{"compound": "2H delafossite copper indium oxide(101̄0) surface", "method": "r2SCAN+U", "ionisation energy [eV]": 5.51}
{"compound": "tantalum oxytribromide", "space_group": "#136", "method": "r²SCAN", "electronic dielectric constant": 4.11, "minimum optical phonon frequency at q = 0 [cm⁻¹]": 17, "wavenumber of the highest vibrational mode at the Brillouin zone center with TO–LO splitting [cm⁻¹]": 761, "average frequency of the IR-active modes [cm⁻¹]": 56}
{"compound": "BeAlF₅", "space_group": "#15", "method": "r²SCAN", "remark": "without LO-TO splitting", "top zone-centre optical mode [cm⁻¹]": 879}
{"compound": "scheelite-type lutetium orthovanadate", "measured": "LuVO4 (I41/amd): band gap = 3.8 eV (single crystal)", "method": "HSE06", "theoretical bandgap [eV]": 4.18}
{"compound": "Cs₂NaAcF₆", "space_group": "#225", "method": "r²SCAN", "volume per atom [Å³/atom]": 20.7}
{"compound": "Po₃Te₂", "space_group": "#166", "method": "rev-vdW-DF2", "net magnetization [μ_B/atom]": 0.00}
{"compound": "AuGaO₂", "space_group": "#166", "method": "HSE06", "theoretical minimum direct band gap [eV]": 2.95, "theoretical fundamental gap including spin–orbit effects [eV]": 0.98, "volumetric mass density [g/cm³]": 10.30, "energy relative to competing phases [meV per atom]": 31}
{"compound": "Ba₂AgP", "space_group": "#225", "system": "temperature: 600, bands: hse06, carriers: holes, doping: 19", "method": "phonons at Γ and the response to a field (r2SCAN+rVV10)", "low-frequency dielectric constant used as input to AMSET": 43.6, "effective energy of the polar optical phonons [meV]": 25}
{"compound": "ZrBeBC", "space_group": "P-3m1", "method": "r²SCAN", "r2SCAN electron-phonon resistivity at 300 K in the lowest-resistivity direction [micro-ohm cm]": 30.82, "resistivity anisotropy ρ_max/ρ_min (r2SCAN)": 1.00, "ρ_ph(77 K) from Ziman's formula with r2SCAN [micro-ohm cm]": 1.77, "phonon-limited (1/ρ)(dρ/dT) at T = 300 K [% per K]": 0.515, "Drude momentum relaxation time at T = 300 K calculated with r²SCAN [fs]": 10.5, "Drude plasma frequency calculated with r2SCAN [eV]": 3.89}
{"compound": "BeNiO₂", "space_group": "#43", "method": "r2SCAN+U", "E_f [eV atom⁻¹]": -1.97}
{"compound": "Sc₄B₄CO", "space_group": "#160", "method": "GGA-PBEsol", "modulus of rigidity [GPa]": 161, "E-modulus [GPa]": 374}
{"compound": "Ti3Co2Cd", "space_group": "Fd-3m", "method": "r²SCAN", "net magnetization [μ_B/atom]": 0.00}
{"compound": "RbTlS₂", "space_group": "#166", "method": "r2SCAN+rVV10", "modulus of rigidity [GPa]": 9, "E-modulus [GPa]": 25}
{"compound": "CoBeB", "space_group": "#63", "method": "GGA-PBEsol", "net magnetization [μ_B/atom]": 0.00}
{"compound": "ordered CdSb₀.₅As₁.₅", "space_group": "#5", "method": "r2SCAN+rVV10", "modulus of rigidity [GPa]": 21, "E-modulus [GPa]": 53}
{"compound": "K₅CuO₂(O₂)", "space_group": "#9", "system": "(311̄) face", "method": "r2SCAN+U", "remark": "may be polar", "surface energy σ [J/m2]": 0.27}